- monoclinic Pr2(CN2)3 (space group C2/m, no. 12): HSE06 (remark: 4f levels left out) theoretical minimum direct energy gap 3.75 eV